Ni8BC3 (P422, #89) by r2SCAN (remark: doubtful: the cell and its end members may not have kept one structure) -> E_mix (ref. Ni2B and Ni2C, both I4/mcm) 10.44 meV atom⁻¹
Ni4BC (I422, #97) by SCAN (remark: doubtful: it includes the strain energy of another functional's geometry) -> E_mix (ref. Ni2B and Ni2C, both I4/mcm) 1.443 meV atom⁻¹